Computed values

Within HSE06@PBE, a (110) slab of indium arsenide (ca. 13 Å thick) is found to have an electron affinity χ of 4.29 eV.

Within PBE, a (0001) slab of iron (about 10 Å thick, with cobalt in place of the outermost iron) (remark: doubtful) is found to have an electronic DOS in a window of about ±0.2 eV centered on the Fermi energy of 1.019 states/eV per atom, an electron spin polarization in an energy window around EF of -4.44 % and a largest local spin magnetic moment μ_spin of 1.594 Bohr magnetons.

Measurements on AlScO3 (perovskite, Pnma) find a density of 4.28 g/cm³. AlScO3 [R32] was studied in PBEsol, where its ρ_calc equals 3.959 g cm⁻³, its average distance from each atom to its closest neighbor equals 1.956 Å, its unit-cell edge length a equals 5.068 Å, its c-axis lattice parameter equals 13.57 Å and its mean Al–neighbor distance (6 nearest neighbors) equals 1.952 Å.

Within r2SCAN+D4, a two-dimensional crystal of In2SeS [P-3m1] (3 monolayers) (remark: doubtful) is found to have a VBM depth below vacuum of 6.10 eV.

Within LDA, the (110) surface of Al3PN2 [Cmc2_1] (thickness t = 15.1 Å) is found to have a VBM depth below vacuum of 5.89 eV.

The (100) surface of Cu6Pt [C2/m] (thickness t = 4.3 Å) was studied in PBEsol, where its electronic DOS in a window of about ±0.2 eV centered on the Fermi energy equals 0.395 states/eV per atom.

Within PBE+D3(BJ), Sn3Se5S [R3] is found to have an enthalpy of formation of -0.39 eV per atom.

GaInO3 [R32] was studied in LDA (remark: doubtful), where its hole conductivity effective mass (directional harmonic mean) equals 2.088 m_e.

As measured, bulk GaN (zincblende, F-43m) has a band gap of 3.3 eV (0 K, direct). The (110) surface of cubic gallium nitride (thickness t = 9.5 Å) was studied in PBE, where its computed lowest direct bandgap equals 1.742 eV.

The (001) surface of epsilon-FeSi [P213] (4.4 Å film) was studied in PBEsol, where its average distance from each atom to its closest neighbor equals 2.292 Å, its slab thickness between the outermost nuclei equals 2.926 Å and its shortest interatomic distance equals 2.253 Å.

Within optB86b-vdW, a two-dimensional crystal of Hf3SeS5 is found to have a computed bandgap of 1.02 eV.

Within BLYP, neutral V_Mg (site 2 of 2) in TiMg2GeO6 [R3] (40 atoms/cell) is found to have a net spin magnetic moment per cell of 2 Bohr magnetons and a largest local spin magnetic moment μ_spin of 0.338 Bohr magnetons.

The (110) surface of VCoCuAl [P4mm] (7.8 Å film) was studied in PBE, where its electronic DOS in a window of about ±0.2 eV centered on the Fermi energy equals 0.830 states/eV per atom, its electron spin polarization in an energy window around EF equals -1.06 % and its largest local spin magnetic moment μ_spin equals 0.063 Bohr magnetons.

The (11-20) surface of In3NPAs [P3m1] (6.0 Å film) was studied in PBEsol, where its computed lowest direct bandgap equals 0.684 eV.

The (11-20) surface of SnPbSeTe [R3m] (thickness t = 8.9 Å) was studied in PBE, where its surface formation energy equals 0.20 J m⁻².

A neutral In vacancy in Sc3InN4 [Fmmm] (32-atom cell, from the pure elements) was studied in LDA (remark: doubtful: it includes the strain energy of another functional's geometry), where its E_f equals 5.31 eV.